* a-Al2O3 (7.2 F/nm²), C atom (bonded to 2 F and C; C-F 1.30 Å, C-C 1.34 Å) of intact adsorbed hexafluorobutadiene, adsorbate coverage of 0.90 per nm²: r2SCAN ΔSCF on r2SCAN+rVV10 geometries (remark: not checked against measurements; one small patch, and a learned potential made the glass; the surface is metastable, as it has a lower form) C 1s binding energy shift relative to C bonded to 2 F and C in gas-phase C4F6 0.35 eV, initial-state C 1s binding energy shift with respect to C bound to 2 F and another C in gaseous C4F6 1.13 eV, final-state contribution to the C 1s core-level shift relative to C bonded to 2 F and C in gas-phase C4F6 -0.78 eV
* 4H-polytype SiC(000-1) with a single H on each top C atom, after it has adsorbed 6.1 HF per nm², in-plane supercell area: 0.98 nm2: rev-vdW-DF2//r2SCAN+rVV10 (remark: a rebuilt layer, which a real surface needn't reach; on the hexagonally stacked one of this polytype's two terraces; r2SCAN+rVV10 missed its lab check on level shifts) change in vacuum level on surface modification, aligned to the potential in the slab interior 1.42 eV
* HfC (Fm-3m), W_i defect: optB86b-vdW on r2SCAN geometries (remark: not checked against measurements) solution energy of W relative to bulk W 10.12 eV
* interstitially incorporated Re in amorphous W36Si14N50, seeded in the largest open-volume sites and relaxed, site-averaged: r²SCAN (remark: a learned potential made the glass) Bader charge of Re at the saddle point of the lowest-barrier hop 0.64 e, volume of the Bader basin of Re at the easiest hop's saddle 17.4 Å3, magnetic moment on Re at the transition state for the lowest-energy-barrier hop 0.1 Bohr magnetons, first-neighbor distance of Re at the saddle of the hop with the lowest activation energy 1.99 Å
* amorphous In-Ga-Zn oxide (In:Ga:Zn = 2:1:1), O atom (of those within 4 Å) whose 1s level changes most at interstitial H (charge -1): r2SCAN ΔSCF (remark: not checked against measurements; a learned potential made the glass; without the cell's charged background, about 0.2 eV higher per unit of positive charge; some sites aren't minima in HSE06; some sites include a lasting rearrangement of the glass; most sites probably have a lower form) O 1s BE shift vs. the defect-free film's O mean (average of 32 sites) -0.38 eV, O 1s core-level shift (CLS) from the mean O 1s BE of the defect-free film, minimum across 32 sites -0.96 eV, maximum ΔE_B(O 1s) over 32 sites, referenced to the mean for O in the defect-free film 0.53 eV, ΔBE(O 1s) vs. the defect-free film's O mean, avg. of the 6 sites bonded to 2 In + 1 Zn -0.72 eV
* CaF2(111), reaction Ca(NMe2)* + F* → Ca vacancy + CaF(NMe2)(g) at a top Ca atom (originally bonded to 7 F), 1.52 nm² cell: ωB97M-V//r2SCAN+rVV10 (remark: not checked against measurements) energy to desorb the etch product 6.13 eV
* defect complex of an oxygen vacancy and an added nitrogen atom near the a-ZrO2/a-Al2O3 heterointerface, 0.1 Å from interface 1 on the amorphous Al2O3 side: HISS (remark: one site in one model; shallow levels aren't counted; the defect moves or rebonds away from this site; includes a wider rearrangement of the stack; a more oxidized form may be more stable; its depth differs with its charge) q(E_F = E_VBM), a-ZrO2 5 e, stable charge state at the CBM of amorphous ZrO2 -1 e
* (P, Li) co-doped anatase TiO2 (3 P_Ti + 1 Li_Ti in 16 f.u.), space group P1, fully optimized lattice, most stable atomic arrangement found: r2SCAN+rVV10 (remark: not checked against measurements) mean Ti–X distance (X = bonded atom) 1.917 Å, effective number of neighbours coordinating titanium 5.2, mean P–X distance (X = bonded atom) 1.534 Å, effective number of neighbours coordinating phosphorus 4, mean Li–X distance (X = bonded atom) 2.054 Å, effective number of neighbours coordinating lithium 4.5
* intermediate 1 for uncatalysed aqueous hydrolysis of the Si-N bond in SiF3-NHSiF3 (Si₃N₄ model cluster), 3 further explicit waters, in pure water, associative path; at this point: adduct: B3LYP-D4/C-PCM internuclear distance of the scissile Si–N bond to the leaving group 1.734 Å, Si-O bond length (entering group) 1.714 Å, entering group–reaction centre–leaving group bond angle 123 °
* CH3CNCH3(ads) → CH3N(ads) + CH3C(ads) on NiAl(100) with Al termination: RPBE//rev-vdW-DF2 activation barrier relative to the adsorbed reactant 0.85 eV
* amorphous ternary oxide containing indium and zinc in a mole ratio of 2 to 1, O atom (bonded to 2 In and 2 Zn; 3.57 Å from the defect) at interstitial H (charge -1; as a hydroxyl; nearest metals In at 2.6 Å, In at 2.8 Å, In at 2.8 Å, In at 2.8 Å and In at 3.2 Å): LAK on r2SCAN geometries (remark: such values missed their lab check; a learned potential made the glass; it may ionize in a larger cell; metals trap two of the electrons, and in HSE06 such forms are almost never as stable as charge +1; includes a lasting rearrangement of the glass) NQCC C_Q for ¹⁷O -2.51 MHz
* short-circuited W(110)/Hf0.5Zr0.5O2(001)/W(110) capacitor with a polar Pca2_1 film, 8 cation planes thick, ordered alloy, bcc W strained to fit the film, abrupt single-domain model, polarization counted from cubic fluorite, with 1/2 F added for each outermost cation at its top interface, at the bottom electrode: TASK on r2SCAN+rVV10 geometries (remark: the same calculation in r2SCAN+rVV10 missed its lab check; includes any change in the interface's bonding) electron barrier change ΔΦ_n upon polarization switching (away from the electrode minus toward it) -0.45 eV